Computed values

wurtz-stannite Cu₂HgSiS₄ | derived from a search for surface states (r²SCAN) (remark: may differ on a face or cut of like energy) | share of the crystal's semilocal gap that the face keeps: 98 %
Ca₂V₃O₈ (space group C2/m, #12) | r²SCAN+rVV10 | calculated band gap: 0.4 eV
MgHf₄N₅ (space group I4/m, #87) | r²SCAN, for its lowest face | surface energy: 1.66 J/m² | work function: 1.94 eV
InAl3P4 (space group P-43m), Be on Al's site | r²SCAN, against HSE06's band edges | defect's deepest level, from the nearer band edge: 0.17 eV | defect's acceptor level, above the valence-band top: 0.17 eV
(110)-oriented B3 AlP surface | r²SCAN+rVV10 | ionization energy: 6.0 eV
(101̄)-oriented pseudowollastonite-type SrSiO₃ surface | HSE06, as a correction to r²SCAN | electron affinity by HSE06: 1.58 eV | ionisation energy by HSE06: 8.00 eV
Lu₆In₅TiO₁₈ (space group Cm, #8) | r²SCANh | magnetic moment: 0.0 μB per atom
Hf₂Rh₃In₂ (space group R3̄m, #166), neutral vacant indium site (Va_In), under indium-rich conditions | DFT-r2SCAN | formation energy: 2.1 eV
SrCoSi (space group P4/nmm, #129), spin polarization neglected | DFT-r2SCAN | volume: 23 Å³ per atom
Sr2AlNbO6 (space group Fm-3m) | DFT-r2SCAN | volume: 12 Å³ per atom
(310)-oriented Sc₆Te₂Se surface (space group C2/m, #12) | DFT-r2SCAN | work function: 3.3 eV
In₂GeSe (space group I4̄2d, #122) | HSE06 with spin-orbit coupling where it matters, at 300 K | density-of-states mass of the holes in HSE06: 1.01 mₑ
La₅As₄Te (space group Immm, #71) | r²SCAN+rVV10 | shear modulus: 42 GPa | Young's modulus: 104 GPa
Zn₈InTi₇F₄₈ (space group R3̄, #148) | r²SCAN0 | volume: 13 Å³ per atom
(213̄0)-oriented Li₂Sc₃Pt₃ surface (space group P6₃/mcm, #193) | DFT-r2SCAN | surface energy: 1.2 J/m²
wolframite-type ScTaO4 (space group P2/c) | DD-r²SCANH with spin-orbit coupling | calculated band gap: 6.6 eV
(100)-oriented PtPb₂ surface (space group I4/mcm, #140) | DFT-PBEsol | work function: 3.7 eV
ScAl(BO3)2 (space group R-3), (10-14) surface | r²SCAN+rVV10 | semilocal electron affinity: 2.89 eV | semilocal ionisation energy: 7.89 eV
Zr3Ti2Si3 (space group P63/mcm) | DFT-r2SCAN | shear modulus: 97 GPa | Young's modulus: 236 GPa
In8SbAs7 (space group F-43m), (110) surface | the study of adsorption in HSE06+D4 (starting from r²SCAN's structures) (remark: on one of two sides that nearly tie) | adsorption energy of O by HSE06+D4: 1.32 eV | adsorption energy of S by HSE06+D4: 0.05 eV | adsorption energy of O less that of S by HSE06+D4: 1.263 eV
Ba₂ThS₄ (space group Pbam, #55) | DFT-r2SCAN | formation energy: -2.4 eV per atom
tetragonal Ta (space group P4₂/mnm, #136) | DFT-PBEsol | magnetic moment: 0.0 μB per atom
tetragonal AgGaS₂, neutral vacant silver site (Va_Ag) | r²SCAN+rVV10 | change of the net moment by a vacancy: 0.00 μB
HgS2O7 (space group P-1) | DFT-HSE06 | calculated least direct gap: 4.72 eV | calculated band gap with spin-orbit coupling: 4.45 eV
Y₅ScN₆ (space group C2/m, #12) | DFT-HSE06 | calculated band gap: 1.1 eV
Y₂AgS (space group Cmcm, #63) | DFT-r2SCAN | magnetic moment: 0.0 μB per atom
(112)-oriented chalcopyrite-type ZnSnSb₂ surface | DFT-r2SCAN (remark: may be polar) | surface energy: 0.6 J/m²
(112̄)-oriented Ni₇Ir₃ surface (space group C2/m, #12) | DFT-r2SCAN | surface energy: 2.1 J/m²
InSbSe (space group Pm, #6) | DFT-r2SCAN | density: 4.99 g/cm³ | energy above competing phases: 8 meV/atom | cohesive energy: 2.94 eV/atom
Ca₆HfO₈ (space group Fm3̄m, #225) | DFT-r2SCAN | depth of the self-trapped hole's level: 1.53 eV | hole self-trapping energy: 0.511 eV
KAgTe (space group P4/nmm, #129) | DD-RSH-CAM with spin-orbit coupling | calculated band gap: 1.9 eV
LuMoO₄ (space group P2/c, #13) | DFT-r2SCAN | density: 7.95 g/cm³ | energy above competing phases: 13 meV/atom | cohesive energy: 6.44 eV/atom